With HSE06 on r²SCAN geometries, we obtain for an O atom (bonded to 1 In, 1 Ga and 2 Zn; to 1 In, 1 Ga and 1 Zn without the defect; 2.59 Å from the defect) at interstitial H (charge -1; as H on metal; nearest metals Zn at 1.8 Å, In at 1.9 Å, Zn at 2.5 Å, In at 3.4 Å and Zn at 3.5 Å) in amorphous InGaZnO4 (cooled at 3 K/ps) (remark: such values missed their lab check; a learned potential made the glass; usually not the lowest form at this charge; includes a lasting rearrangement of the glass) a ¹⁷O QCC (C_Q) of 4.37 MHz.